Simulation summary

crystal & symmetry & case & functional & remark & result \\
\hline
Ba3Sr3As2P4 & P-62m & - & r²SCAN+rVV10 shifted to the HSE06 gap & - & direct absorption at 589 nm 13 per μm \\
Zr4CuGa & P4/mcc & - & r²SCAN & - & bulk modulus 111 GPa \\
orthorhombic TiSn$_{7}$O$_{16}$ & No. 71 & Mn atom occupying a Sn lattice site, 2c site (0.5, 0.5, 0), most favorable growth conditions for this defect & r²SCAN with HSE06 band edges & - & formation energy with Fermi level in mid gap 0.54 eV \\
rhombohedral Ca$_{2}$NpIr$_{3}$ & No. 166 & Ir-193 Moessbauer spectrometry & r²SCAN & - & quadrupole splitting (Ir) 8.05 mm/s; field gradient Vzz (Ir) 52.2 ×10²¹ V/m²; field gradient's asymmetry (Ir) 0.01 \\
orthorhombic FeSe$_{2}$(001) with a monoclinic AlGa$_{3}$N$_{4}$(010) [wurtzite (11-20)] overlayer & - & - & r²SCAN+rVV10 with HSE06 band edges & - & valence offset (film less substrate) -1.09 eV; conduction offset (film less substrate) 1.09 eV \\
monoclinic Cs$_{6}$I$_{5}$ & No. 12 & - & r²SCAN+rVV10 & - & electron density of states mass 3.3 m_e; effective density of conduction states at 300 K 1.5e+20 per cm³; distance to the next conduction band of its spin 0.36 eV; hole mass 3.2 m_e; hole density of states mass 2.8 m_e; effective density of valence states at 300 K 1.1e+20 per cm³ \\
rhombohedral MgZrO$_{3}$ & No. 161 & - & r²SCAN & - & rms displacement at 298 K (Mg, c) 0.076 Å; rms displacement at 298 K (Mg, perpendicular to c) 0.071 Å; rms displacement at 298 K (Zr, c) 0.059 Å; rms displacement at 298 K (Zr, perpendicular to c) 0.059 Å; rms displacement at 298 K (O, c) 0.075 Å; rms displacement at 298 K (O, perpendicular to c) 0.071 Å \\
hexagonal W$_{3}$Te$_{2}$Se$_{4}$ & No. 187 & holes & HSE06 + SOC & - & highest power factor over relaxation time (with a coefficient of at least 100 microvolt per K, 600 K) 4.4 ×10¹⁰ W/(m K² s) \\
film of orthorhombic Mo$_{2}$C(010) on monoclinic La$_{2}$Si$_{2}$O$_{7}$(001) & - & - & r²SCAN+rVV10 & - & shortest distance across 2.07 Å; interface dipole 0.22 eV \\
PdPt4Au2 & Cmmm & 197Au Mössbauer spectrum & r²SCAN & - & quadrupole splitting (Au) 0.28 mm/s; field gradient Vzz (Au) 2.60 ×10²¹ V/m²; field gradient's asymmetry (Au) 0.42 \\
CuAuTeSe3 & P21/m & - & r²SCAN & - & field gradient Vzz (Au) 22.9 ×10²¹ V/m²; field gradient's asymmetry (Au) 0.11 \\
monoclinic Sr$_{2}$CaSbO$_{6}$ & No. 12 & - & r²SCAN & - & spin wave stiffness 634 meV Å²; exchange stiffness 1.8 pJ/m \\
orthorhombic AgPdAuO$_{4}$ & No. 74 & - & r²SCAN & - & field gradient Vzz (Au) 17.2 ×10²¹ V/m²; field gradient's asymmetry (Au) 0.93; quadrupole coupling size (Au) 228 MHz; highest NQR line (Au) 129 MHz \\
tetragonal LaAu$_{2}$Ge$_{2}$ & No. 139 & - & r²SCAN & - & field gradient Vzz (La) -0.38 ×10²¹ V/m²; quadrupole coupling size (La) 1.91 MHz; highest NQR line (La) 0.408 MHz; field gradient Vzz (Au) -9.78 ×10²¹ V/m²; field gradient's asymmetry (Au) 0.00 \\
Pt3GeBi2 & Cmcm & - & r²SCAN & - & field gradient Vzz (Ge) -5.44 ×10²¹ V/m² \\
rhombohedral perovskite LaAlO$_{3}$ & - & Sr–vacancy defect pair (Sr$_{\mathrm{La}}$–V$_{\mathrm{O}}$) & PBE0 & a level of Sr_La–v_O may be missing & binding energy (positive if they attract) (Sr_La(-1) + v_O(+2) → Sr_La–v_O(+1)) 0.38 eV; binding energy (positive if they attract) (Sr_La(-1) + v_O(+1) → Sr_La–v_O(0)) 0.17 eV; binding energy (positive if they attract) (Sr_La(-1) + v_O(0) → Sr_La–v_O(-1)) -0.08 eV \\